{"compound": "interstitial H near the interface of ZrO2/SiO2 on Si(001)", "system": "2.7 Å into the amorphous SiO2 from interface 3, the second interface of SiO2 with ZrO2, bonded to 1 O at charge +1, bonded to 1 Si at charge -1", "method": "TASK", "remark": "one site in one model; the same calculation in HSE06 missed its lab check", "Et − Ev (+1/-1), Si [eV]": 0.40}
{"compound": "H interstitial near the SiO2–Si(111) interface", "system": "0.8 Å into Si, measured from interface 1, 2 Si bonds (q = +1), 1 Si bonds (q = -1)", "method": "HISS", "remark": "one site in one model; a metastable level in HSE06; the same calculation in HSE06 missed its lab check", "Et − Ev (+1/0), Si [eV]": 1.28}